Simulation summary

compound, space group, system, functional, result
SrYPt₂P₂, "P3̄m1, no. 164", "(112̄0) face, film 8.2 angstroms in thickness", r2SCAN+SOC, E_vac − E_F 3.90 eV
Sc₅Co₂Ag, "Fmmm, no. 69", "cadmium substituting for silver (CdAg), on 1 of 4 sublattice sites", DFT-PBEsol, energy of substitution 0.13 eV